{"compound": "tetragonal NbRhNi2 intermetallic", "space_group": "P4/mmm, No. 123", "method": "PET-OMat-S (machine-learned potential)", "formation energy from the elements [eV per atom]": -0.35}
{"compound": "monoclinic cesium aluminum selenide CsAlSe2", "space_group": "C2/c, No. 15", "method": "rSCAN", "remark": "doubtful: it includes the strain energy of another functional's geometry", "formation energy from the elements [eV per atom]": -1.38}
{"compound": "triclinic BaSi7P10", "space_group": "P1, No. 1", "method": "WC", "remark": "doubtful: it includes the strain energy of another functional's geometry", "formation energy from the elements [eV per atom]": -0.31}
{"compound": "trigonal Nb4IrRhAl6 intermetallic", "space_group": "P-3m1, No. 164", "method": "LDA", "remark": "doubtful: it includes the strain energy of another functional's geometry", "formation energy from the elements [eV per atom]": -0.61}
{"compound": "monoclinic Ge3SnSSe3", "space_group": "Cm, No. 8", "method": "PBEsol", "formation energy from the elements [eV per atom]": -0.28}
{"compound": "Mn5Al", "space_group": "Cmmm", "method": "LDA", "remark": "doubtful: it includes the strain energy of another functional's geometry", "formation energy from the elements [eV per atom]": -0.10}
{"compound": "hexagonal LaNiCd intermetallic", "space_group": "P-62m, No. 189", "method": "PBEsol", "formation energy from the elements [eV per atom]": -0.33}
{"compound": "orthorhombic FeAg2 intermetallic", "space_group": "Pnma, No. 62", "method": "MACE-MPA-0 (machine-learned potential)", "formation energy from the elements [eV per atom]": 0.28}
{"compound": "tetragonal magnesium mercury selenide MgHgSe2", "space_group": "I-42d, No. 122", "method": "SCAN", "remark": "doubtful: it includes the strain energy of another functional's geometry", "formation energy from the elements [eV per atom]": -0.80}
{"compound": "tetragonal sodium lanthanum zirconium oxide NaLaZr2O6", "space_group": "P4/mmm, No. 123", "method": "PBEsol", "formation energy from the elements [eV per atom]": -3.25}
{"compound": "monoclinic Pd2BiSbAs2", "space_group": "P21, No. 4", "method": "PET-OMat-S (machine-learned potential)", "formation energy from the elements [eV per atom]": -0.26}
{"compound": "hexagonal sodium niobium sulfide NaNbS2", "space_group": "P-6m2, No. 187", "method": "RPA@r2SCAN", "formation energy from the elements [eV per atom]": -1.47}